Simulation summary

CsHg₂ in Imma
functional: r2SCAN+rVV10
crystal density: 8.23 g/cm^3
decomposition energy (negative if stable): -20 meV per atom
cohesive energy: 1.04 eV per atom
total DOS at the Fermi energy: 0.62 per eV per atom

trigonal BaSi₂ in P3̄m1, (011̄1)-oriented surface
functional: RPBE
RPBE ΔE_ads(*H): -0.27 eV
RPBE ΔE_ads(*N): -0.37 eV
RPBE adsorption energy difference E_ads(H) − E_ads(N): 0.105 eV

Hf6In2N in P-3m1
functional: r²SCAN
modulus of rigidity: 59 GPa
Young's modulus E: 154 GPa

ClCrTe in P3m1
functional: r2SCAN+rVV10
crystal density: 4.81 g/cm^3
decomposition energy (negative if stable): 19 meV per atom
cohesive energy: 3.46 eV per atom

C₄Hf₃Zr in Pm3̄m
functional: PBEsol
formation enthalpy: -1.0 eV per atom

RbBS2 in R-3c, (10-11) surface
functional: r²SCAN
IP: 5.2 eV

MgMnTi2O6 in R3, (2-1-13) surface
functional: r2SCAN+U
E_ads(H₂O) on a metal or metalloid ion: -1.58 eV
E_ads(CO) on a metal or metalloid ion: -0.65 eV
adsorption energy difference (CO minus H₂O) at a metal or metalloid cation site: 0.93 eV

MgNiAl4 in Pmma
functional: r²SCAN
vF (rms): 7.61 10⁵ m/s
plasma frequency ωp along a: 4.38 eV
plasma frequency ωp along b: 5.60 eV
plasma frequency along the c axis: 5.11 eV